Al4Sb3As [P-43m], Si substituting for Al, 1 in 16 by revPBE+D3(BJ) → substitution energy 1.5 eV
Ge3Si5 [R3m], Al at the Ge position (Al_Ge) (site 2 of 3), 1 out of 12 by PBEsol → substitution energy 0.8 eV
Al3V3N8 [R3], Ga at the Al position (Ga_Al), 1 out of 6 by SevenNet-l3i5 (machine-learned potential) → substitution energy 2.1 eV
Al7P2As5 [R3m], S at the As position (S_As) (site 4 of 5), 1 out of 15 by r²SCAN+rVV10 (remark: doubtful: it includes the strain energy of another functional's geometry) → substitution energy 0.3 eV
HfZrN2 [P-1], Pb substituting for Zr, 1 in 8 by r²SCAN → substitution energy 6.8 eV
TaSn2Se6 [P-3m1], Sb at the Sn position (Sb_Sn), 1 out of 8 by PBE+D3(BJ) → substitution energy 0.7 eV
B2 MnZn, Al at the Zn position (Al_Zn), 1 out of 16 by r²SCAN+rVV10 (remark: doubtful: it includes the strain energy of another functional's geometry) → substitution energy 0.0 eV
V6SiAs [Pm-3], Al at the As position (Al_As), 1 out of 4 by PBE → substitution energy 1.4 eV
TaWO4 [P-6m2], vanadium at the Ta position, 1 out of 4 by rVV10 → substitution energy 0.0 eV
TaSbO5 [Pm], N substituting for O (next to 2 Sb), 1 in 20 by SevenNet-l3i5+D3(BJ) (machine-learned potential) (remark: doubtful) → substitution energy 4.6 eV
Zn3Al2S6 [R3], As at the S position (As_S) (site 3 of 4), 1 out of 18 by MACE-MPA-0 (machine-learned potential) → substitution energy 2.1 eV
CuAlTe2 [I-42d], Hg substituting for Al, 1 in 8 by PET-OMAD-S (machine-learned potential) → substitution energy 0.8 eV
Na3AsSe3 [P213], S substituting for Se, 1 in 12 by PBEsol → substitution energy -0.2 eV
ZrMoN2 [P-6m2], C substituting for N, 1 in 18 by PBE → substitution energy 0.6 eV
CuPt-ordered GaAlAs2 [R3m], Ge substituting for Ga, 1 in 7 by LDA (remark: doubtful: it includes the strain energy of another functional's geometry) → substitution energy 1.5 eV
ScInAl2O6 [P-3m1], Cl at the O position (Cl_O) (site 2 of 3), 1 out of 24 by LAK (remark: doubtful: it includes the strain energy of another functional's geometry) → substitution energy 6.3 eV
face-centered cubic titanium, substitutional Hf atom (Hf_Ti), 1 out of 27 by PBEsol → substitution energy 0.2 eV
cuprite dicopper oxide, Pd at the Cu position (Pd_Cu), 1 out of 32 by PBEsol (remark: doubtful: it includes the strain energy of another functional's geometry) → substitution energy 0.5 eV
BaPbTi2O6 [I4mm], Sb at the Pb position (Sb_Pb), 1 out of 4 by PBEsol (remark: doubtful) → substitution energy 0.9 eV
ZnAl2O4 spinel [Fd-3m], In substituting for Al, 1 in 8 by r²SCAN → substitution energy 4.8 eV
Co4SiGe3 [R3], Ga at the Si position (Ga_Si), 1 out of 4 by PBE → substitution energy 0.4 eV
SbSeI (antimony selenoiodide) [Pnma], S at the Se position (S_Se), 1 out of 8 by PBE+D3(BJ) → substitution energy -0.2 eV
cubic perovskite calcium tin oxide [Pm-3m], K at the Ca position (K_Ca), 1 out of 8 by rev-vdW-DF2 (remark: doubtful: it includes the strain energy of another functional's geometry) → substitution energy 3.3 eV
SnSi3O8 [C2/m], Sb at the Si position (Sb_Si) (site 1 of 2), 1 out of 9 by PBE (remark: doubtful) → substitution energy 6.2 eV
InBr (indium(I) bromide) [Cmcm], S at the Br position (S_Br), 1 out of 12 by PBE (remark: doubtful) → substitution energy 1.4 eV
SnGe3C4 [Pm], Al at the Ge position (Al_Ge) (site 1 of 3), 1 out of 12 by r²SCAN → substitution energy -0.9 eV
InGa3Se2S2 [P3m1], Sb at the Se position (Sb_Se) (site 1 of 2), 1 out of 8 by vdW-DF (remark: doubtful: it includes the strain energy of another functional's geometry) → substitution energy 2.1 eV
VMoN2 [P-3m1], W at the Mo position (W_Mo) (site 2 of 2), 1 out of 8 by PBE → substitution energy 0.2 eV
Si [R-3m], Sb substituting for Si, under -2.4% of biaxial strain in the (111) plane, 1 in 32 by PBEsol → substitution energy 1.0 eV
ZrV2 [I41/amd], Na at the Zr position (Na_Zr), +2.4% biaxial strain in the (001) plane, 1/8 doping by PBEsol → substitution energy 3.0 eV
SnGeSi3 [R3m], In at the Sn position (In_Sn) (site 2 of 2), 1 out of 6 by LDA (remark: doubtful: it includes the strain energy of another functional's geometry) → substitution energy 0.5 eV
HfZrSnSe6 [P3m1], As at the Se position (As_Se) (site 1 of 6), 1 out of 24 by SevenNet-l3i5+D3(BJ) (machine-learned potential) → substitution energy 1.0 eV